α-Al2O3 (R-3c), La on Al's site next to interstitial O, charge -1, spin 1/2, about C1 symmetry, nucleus: O with 2 Al at 1.85 Å, 1 O at 1.87 Å and 1 La at 2.44 Å, part of the defect and with the most spin / r2SCAN on HSE06 geometries (remark: this charge is never the stable one) / quadrupolar coupling constant χ of oxygen-17: -6.18 MHz / net spin within the atom's Voronoi cell: 0.488 electrons
ordered Hf₀.₅Zr₀.₅O₂ (Pc, #7), W dopant on a Hf site next to a Mg dopant on a Hf site, polar orthorhombic phase, Hf and Zr in alternate (001) planes, charge -1, spin 1/2, about C1 symmetry, nucleus: O with 1 W at 2.06 Å, 2 Zr at 2.17 to 2.30 Å and 1 Hf at 2.29 Å, 2.06 Å from the atom with the most spin / r2SCAN on HSE06 geometries / quadrupolar coupling constant χ of oxygen-17: -1.99 MHz / net spin within the atom's Voronoi cell: 0.039 electrons
monoclinic HfO₂, Cu in an interstitial position next to a Sc dopant on a Hf site, charge +1, spin 1/2, about C1 symmetry, nucleus: O with 1 Cu at 1.90 Å, 2 Hf at 2.10 to 2.17 Å and 1 Sc at 2.22 Å, 1.9 Å from the atom with the most spin / r2SCAN on HSE06 geometries / quadrupolar coupling constant χ of oxygen-17: -3.67 MHz / net spin within the atom's Voronoi cell: 0.106 electrons
m-ZrO₂, Se dopant on an O site, charge +1, spin 1/2, on the O site with 3 Zr at a mean 2.09 Å, about C1 symmetry, nucleus: O with 3 Zr at 2.09 to 2.18 Å, 3.04 Å from the atom with the most spin / r2SCAN on HSE06 geometries (remark: this charge is never the stable one) / quadrupolar coupling constant χ of oxygen-17: 1.38 MHz / net spin within the atom's Voronoi cell: 0.028 electrons